First-principles data

compound, symmetry, system, functional, remark, me* [m_e], lab value
monoclinic C8H8Br4, P21/c, at a pressure of 0.5 GPa, r2SCAN+D3(BJ), doubtful, 2.29, -
tetragonal TaO2, I41/a, [110]–[001] shear strain: +1.5%, r2SCAN+SOC, -, 1.69, -
tetragonal Na2Bi2O2SSe, P4mm, -, rev-vdW-DF2, -, 0.24, -
spinel CdGa2O4, Fd-3m, at 4 GPa, OFR2, -, 0.21, -
rhombohedral ordered Sn0.5Si1.5O3, R-3, -, AK13, -, 2.29, -
BaSrGa2F10, C2, -, DFT-LDA, -, 0.57, -
CF4 phase II, -, -, HSE06+D3, -, 0.67, -
B8 BaO, -, -2% (10-10) biaxial strain, DFT (PBEsol), doubtful, 0.52, "unstrained BaO (phase not stated): electron mass = 0.86 m_e (500 to 700 K, polaron, Hall mobility)"
trigonal ordered GaP0.5As0.25Sb0.25, P3m1, -, LAK, doubtful: the gap is so narrow that the bands may be inverted, 0.16, -
orthorhombic Cs2YbBrCl3, Cmcm, -, mTASK, -, 0.67, -
trigonal CsNa2Cl3, P-3m1, -, DFT-LDA, -, 0.41, -
AgLuTe2, R-3m, -, WC, -, 0.22, -